Calculations on dangling bond on a silicon atom with two Si and one O nearest neighbors, in the vicinity of the interface of the Si(001)/SiO2/HfO2 stack (0.6 Å into the Si from interface 1, the upper (001) face of Si against SiO2, total charge 0, reaction: Si-H → H in one of that atom's back bonds) with HISS (remark: one path at one site in one model; the same calculation in HSE06 missed its lab check) yield a ΔE‡ (forward) of 2.40 eV.
With DFT-HSE06, we obtain for an N dangling bond (backed by three Ga) near the interface of SiO2 on the polar faces of GaN (0.8 Å into the GaN from interface 2, the N face, (000-1), of GaN against SiO2, total charge 0, reaction: N-H → bare N + H on a nearby anion) (remark: one path at one site in one model; not checked against measurements) a ΔE‡ (forward) of 1.40 eV, an Ea,rev of 0.15 eV and a reaction energy ΔEr (EFS − EIS) of 1.26 eV.
With HISS, we obtain for a C₃-back-bonded Si dangling bond near the polar-face interfaces of nitrided SiO2 with 4H-SiC (0.7 Å into the 4H-SiC from interface 1, the Si face, (0001), of 4H-SiC against nitrided SiO2, total charge 0, reaction: Si• + H2O → Si-OH + H) (remark: one path at one site in one model; the bonds that change differ from those named; not checked against measurements) a ΔE‡ (forward) of 1.08 eV, an Ea,rev of 1.11 eV and a reaction energy ΔEr (EFS − EIS) of -0.03 eV.
With DFT-HSE06, we obtain for a Si dangling bond (backed by two Si and one Ge, a centre of the Pb family) near the interface of SiO2 on Si0.75Ge0.25(001) with the in-plane lattice parameter of the Si0.75Ge0.25 fixed to that of Si (0.9 Å into the Si0.75Ge0.25 from interface 1, total charge +1, reaction: Si-H + H on an anion → bare Si + H2) (remark: one path at one site in one model; an end point may not be fully relaxed; the reactants have a lower arrangement; this method missed its lab check) a ΔE‡ (forward) of 0.65 eV and a reaction energy ΔEr (EFS − EIS) of 0.51 eV.
With DFT-HSE06, we obtain for near-interface regular oxygen atom, a-Al2O3 on a-InGa3Zn2O8 (0.7 Å into the amorphous Al2O3 from interface 1, total charge +1, reaction: O-H → H on another O, sought towards the channel's middle) (remark: one path at one site in one model; the reactants have a lower arrangement; not checked against measurements) a ΔE‡ (forward) of 0.39 eV and a reaction energy ΔEr (EFS − EIS) of -1.23 eV.
Calculations on regular Zn-O bond near the a-HfO2/a-In3GaZn2O8 interface (0.9 Å into the amorphous HfO2 from interface 1, total charge 0, reaction: among the atoms of Zn-O + HF, a step that breaks O-H and Hf-O and forms Zn-O, O-Hf and O-H) with DFT-r2SCAN (remark: one path at one site in one model; a more direct path may be much lower; more than one step, with one saddle converged; not checked against measurements) yield a ΔE‡ (forward) of 1.18 eV and an Ea,rev of 1.72 eV.
With DFT-r2SCAN, we obtain for a Ga dangling bond (backed by two As and one O) near the interface of Al2O3 on cation-terminated In0.5Ga0.5As(001) (0.5 Å into the In0.5Ga0.5As from interface 1, the upper cation-terminated (001) face of In0.5Ga0.5As against Al2O3, total charge -1, reaction: Ga-H + H in a bond of the channel → bare Ga + H2) (remark: one path at one site in one model; the bonds that change differ from those named; not checked against measurements) a ΔE‡ (forward) of 0.38 eV, an Ea,rev of 0.27 eV and a reaction energy ΔEr (EFS − EIS) of 0.11 eV.
Calculations on regular silicon-silicon bond near the interface of Si4O5N2 on Si(001) (0.1 Å into the amorphous Si4O5N2 from interface 2, total charge 0, reaction: Si-Si + H2 → Si-H + H-Si) with DFT-HSE06 (remark: one path at one site in one model; more than one step, with one saddle converged; not checked against measurements) yield a ΔE‡ (forward) of 2.10 eV and an Ea,rev of 1.03 eV.
Calculations on a Si dangling bond back-bonded to three Si atoms near the Si2N2O/Si(001) interface (1.0 Å into the Si from interface 2, total charge 0, reaction: Si-H → H in one of that atom's back bonds) with DFT-HSE06 (remark: one path at one site in one model; this method missed its lab check) yield a ΔE‡ (forward) of 1.68 eV, an Ea,rev of 0.26 eV and a reaction energy ΔEr (EFS − EIS) of 1.42 eV.
Calculations on an O vacancy near the interface of amorphous Al2O3 on amorphous InGaZn4O7 (0.2 Å into the amorphous InGaZn4O7 from interface 2, total charge +1, reaction: H in the O vacancy → the vacancy + H on a nearby anion) with HISS (remark: one path at one site in one model; may include a change elsewhere in the stack; not checked against measurements) yield a ΔE‡ (forward) of 1.81 eV.
Calculations on an As dangling bond (backed by two Ga) near the interface of Al2O3 on As-terminated GaAs(001) (0.7 Å into the GaAs from interface 1, the upper As-terminated (001) face of GaAs against Al2O3, total charge 0, reaction: among the atoms of As• + HF, a step that breaks As-As, O-Al and F-H and forms As-H, As-As and Al-F) with DFT-r2SCAN (remark: one path at one site in one model; a more direct path may be much lower; may include a change elsewhere in the stack; the start was held apart, and is no minimum; not checked against measurements) yield a ΔE‡ (forward) of 0.30 eV.
Calculations on an N vacancy near the interface of Si3N4 on polar GaN surfaces (3.3 Å into the GaN from interface 2, the N face, (000-1), of GaN against Si3N4, total charge +2, reaction: H in the N vacancy → the vacancy + H on a nearby anion) with HISS (remark: one path at one site in one model; a higher saddle may be missing; not checked against measurements) yield a ΔE‡ (forward) of 1.81 eV and an Ea,rev of 2.31 eV.
With DFT-r2SCAN, we obtain for an O vacancy near the SiO2/Si(001) interface (model 2) (1.4 Å into the amorphous SiO2 from interface 1, total charge +1, reaction: Si-H-Si → Si-Si + H on a nearby anion) (remark: one path at one site in one model; not checked against measurements) a ΔE‡ (forward) of 2.02 eV, an Ea,rev of 1.47 eV and a reaction energy ΔEr (EFS − EIS) of 0.56 eV.
With DFT-r2SCAN, we obtain for Si• with Ge, O and Si back bonds near the interface of HfO2/SiO2 on Si0.75Ge0.25(001) coherently strained to Si (0.6 Å into the Si0.75Ge0.25 from interface 1, the upper (001) face of Si0.75Ge0.25 against SiO2, total charge 0, reaction: Si-H + HCl → Si-Cl + H2) (remark: one path at one site in one model; an end point may not be fully relaxed; not checked against measurements) a ΔE‡ (forward) of 2.62 eV, an Ea,rev of 2.16 eV and a reaction energy ΔEr (EFS − EIS) of 0.46 eV.
Calculations on near-interfacial V_O in an amorphous Al2O3/In3GaZn2O8 bilayer, both layers amorphous (1.4 Å into the amorphous Al2O3 from interface 2, total charge 0, reaction: the O vacancy + H2 → 2 H on its cations) with DFT-r2SCAN (remark: one path at one site in one model; the reactants have a lower arrangement; not checked against measurements) yield a ΔE‡ (forward) of 0.68 eV and a reaction energy ΔEr (EFS − EIS) of -1.62 eV.
With HISS, we obtain for an N dangling bond (backed by three Ga) near the interface of Al2O3 on GaN(0001) (1.0 Å into the GaN from interface 2, the N face, (000-1), of GaN against Al2O3, total charge +1, reaction: among the atoms of N-H + H on an anion, a step that breaks N-H, O-H, Al-O, Al-O and Al-O and forms N-H, O-Al and O-H) (remark: one path at one site in one model; a more direct path may be much lower; more than one step, with one saddle converged; the reactants have a lower arrangement; not checked against measurements) a ΔE‡ (forward) of 0.98 eV.
Calculations on a Ge dangling bond (backed by two Ge and one O) near the interface of SiO2 on Ge(001) (0.6 Å into the Ge from interface 1, total charge 0, reaction: Ge• + H2 → Ge-H + H) with r2SCAN+rVV10 (remark: one path at one site in one model; the released atom ends up bonded, not free; not checked against measurements) yield a ΔE‡ (forward) of 0.83 eV.
Calculations on a regular Al-Sn bond near the interface of amorphous Al2O3 on SnO(001) (0.7 Å into the SnO from interface 1, total charge 0, reaction: Al-Sn + H2O → Al-OH + H-Sn) with RPBE (remark: one path at one site in one model; an end point may not be fully relaxed; the reactants have a lower arrangement; not checked against measurements) yield a ΔE‡ (forward) of 2.58 eV and a reaction energy ΔEr (EFS − EIS) of 0.94 eV.
With r2SCAN+rVV10, we obtain for a Si dangling bond (backed by one Ge, one O and one Si) near the interface of HfO2/SiO2 on Si0.5Ge0.5(001) strained to Si (0.7 Å into the Si0.5Ge0.5 from interface 1, the upper (001) face of Si0.5Ge0.5 against SiO2, total charge 0, reaction: Si• + HF → Si-F + H) (remark: one path at one site in one model; the released atom ends up bonded, not free; not checked against measurements) a ΔE‡ (forward) of 0.98 eV, an Ea,rev of 1.70 eV and a reaction energy ΔEr (EFS − EIS) of -0.72 eV.
With DFT-r2SCAN, we obtain for regular Al-O bond near the a-HfO2/a-Al2O3 interface (0.3 Å into the amorphous Al2O3 from interface 2, total charge 0, reaction: among the atoms of Al-O + H2, a step that breaks H-H and forms Hf-H, Hf-H and O-H) (remark: one path at one site in one model; a more direct path may be much lower; not checked against measurements) a ΔE‡ (forward) of 1.44 eV and an Ea,rev of 0.47 eV.
With DFT-r2SCAN, we obtain for near-interface regular oxygen atom, a-HfO2 on a-InGaZn4O7 (0.9 Å into the amorphous InGaZn4O7 from interface 2, total charge +1, reaction: O-H → H on another O, sought towards the channel's middle) (remark: one path at one site in one model; not checked against measurements) a ΔE‡ (forward) of 0.08 eV, an Ea,rev of 0.35 eV and a reaction energy ΔEr (EFS − EIS) of -0.27 eV.
With DFT-r2SCAN, we obtain for a regular near-interface Si–Si bond in SiO2/Si0.5Ge0.5(001) (Si0.5Ge0.5 pseudomorphic to Si) (1.6 Å into the Si0.5Ge0.5 from interface 1, total charge 0, reaction: Si-Si + H2 → Si-H + H-Si) (remark: one path at one site in one model; the reactants have a lower arrangement; not checked against measurements) a ΔE‡ (forward) of 1.55 eV and a reaction energy ΔEr (EFS − EIS) of -0.02 eV.
Calculations on an O vacancy near the interface of the (001) face of monoclinic HfO2 on amorphous SiO2 (0.5 Å into the monoclinic HfO2 from interface 2, total charge +1, reaction: H in the O vacancy → the vacancy + H on a nearby anion) with HISS (remark: one path at one site in one model; not checked against measurements) yield a ΔE‡ (forward) of 2.71 eV, an Ea,rev of 0.53 eV and a reaction energy ΔEr (EFS − EIS) of 2.19 eV.
With HISS, we obtain for a Ge dangling bond (backed by two O and one Ge) near the interface of GeO2 on Ge(001) (model 2) (1.1 Å into the amorphous GeO2 from interface 1, total charge 0, reaction: Ge• + H2 → Ge-H + H) (remark: one path at one site in one model; not checked against measurements) a ΔE‡ (forward) of 1.14 eV.
With HISS, we obtain for near-interface regular oxygen atom, a-HfO2 on a-InGaZnO4 (2.0 Å into the amorphous InGaZnO4 from interface 2, total charge +1, reaction: O-H → H on another O, sought towards the channel's middle) (remark: one path at one site in one model; may include a change elsewhere in the stack; more than one step, with one saddle converged; not checked against measurements) a ΔE‡ (forward) of 1.09 eV and an Ea,rev of 1.69 eV.
With DFT-r2SCAN, we obtain for near-interface regular oxygen atom, a-SiO2 on a-InGaZnO4 (1.2 Å into the amorphous InGaZnO4 from interface 2, total charge +1, reaction: O-H → H on another O, sought towards the channel's middle) (remark: one path at one site in one model; not checked against measurements) a ΔE‡ (forward) of 0.07 eV, an Ea,rev of 0.33 eV and a reaction energy ΔEr (EFS − EIS) of -0.26 eV.
Calculations on near-interfacial V_O in an amorphous Al2O3/InGaZnO4 bilayer, both layers amorphous (2.4 Å into the amorphous InGaZnO4 from interface 1, total charge +2, reaction: H in the O vacancy + H on a nearby anion → the vacancy + H2) with HISS (remark: one path at one site in one model; the reactants have a lower arrangement; not checked against measurements) yield a ΔE‡ (forward) of 1.26 eV and a reaction energy ΔEr (EFS − EIS) of 0.92 eV.
With DFT-r2SCAN, we obtain for an O vacancy near the interface of amorphous SiO2 on β-Ga2O3(-201) (1.0 Å into the β-Ga2O3 from interface 1, total charge +1, reaction: H in the O vacancy → the vacancy + H on a nearby anion) (remark: one path at one site in one model; not checked against measurements) a ΔE‡ (forward) of 1.69 eV, an Ea,rev of 2.40 eV and a reaction energy ΔEr (EFS − EIS) of -0.72 eV.
Calculations on a regular Zn-O bond near the interface of amorphous HfO2 on amorphous InGa3Zn2O8 (0.3 Å into the amorphous HfO2 from interface 1, total charge 0, reaction: Zn-O + H2O → Zn-OH + H-O) with RPBE (remark: one path at one site in one model; not checked against measurements) yield a ΔE‡ (forward) of 1.04 eV, an Ea,rev of 0.86 eV and a reaction energy ΔEr (EFS − EIS) of 0.18 eV.
Calculations on a Si₂Ge≡Ge• centre near the SiO2/relaxed Si0.25Ge0.75(001) interface (1.4 Å into the Si0.25Ge0.75 from interface 1, total charge 0, reaction: Ge• + H2 → Ge-H + H) with r2SCAN+rVV10 (remark: one path at one site in one model; the released atom ends up bonded, not free; the same calculation in HSE06 missed its lab check) yield a ΔE‡ (forward) of 1.34 eV, an Ea,rev of 1.11 eV and a reaction energy ΔEr (EFS − EIS) of 0.23 eV.
Calculations on an N dangling bond (backed by three Ga) near the interface of HfO2 on GaN(0001) (1.1 Å into the GaN from interface 2, the N face, (000-1), of GaN against HfO2, total charge 0, reaction: N• + H2 → N-H + H) with DFT-r2SCAN (remark: one path at one site in one model; the start is hardly a minimum; the released atom ends up bonded, not free; not checked against measurements) yield a ΔE‡ (forward) of 0.01 eV and a reaction energy ΔEr (EFS − EIS) of -0.95 eV.
Calculations on an N vacancy near the interface of SiO2 on the polar faces of Al0.25Ga0.75N (1.3 Å into the Al0.25Ga0.75N from interface 1, the metal face, (0001), of Al0.25Ga0.75N against SiO2, total charge +1, reaction: the N vacancy + H2 → 2 H on its cations) with DFT-HSE06 (remark: one path at one site in one model; not checked against measurements) yield a ΔE‡ (forward) of 1.19 eV, an Ea,rev of 1.64 eV and a reaction energy ΔEr (EFS − EIS) of -0.45 eV.